First-principles data

## SiC (P63mc), In on Si's site at the Si core of the basal 90° Shockley partial, 4H polytype, Burgers vector 1/3⟨1-100⟩, line along ⟨11-20⟩, glide plane (0001), core structure: glide set, with the double-period reconstruction, one defect per 12.3 Å of line
r²SCAN results
nearest-neighbor distance of In at the dislocation core, charge state -1: 2.16 Å
Loewdin partial charge of the indium atom at the dislocation core, for overall defect charge -1: 0.69 e
lowest-energy site to core center distance (q = -1): 2.0 Å
ΔV/V (Voronoi) of its most favorable site in the clean core (q = -1): 8.1 %